First-principles data

crystal & space group & system & theory & remark & formation energy E$_f$ [eV] \\
\hline
AuAgIn & P3m1 & neutral Au vacancy (site 2 of 4), 48-atom cell, from the pure elements & HSE06 & doubtful: it includes the strain energy of another functional's geometry & 0.5 \\